formula & symmetry & functional & result \\
\hline
MoCo2Cu & I4/mmm & TM & mean atomic volume 11.6 Å³/atom \\
PbH3Cl & Cmc21 & HSE06+D3 & CBM effective mass 0.44 m₀ \\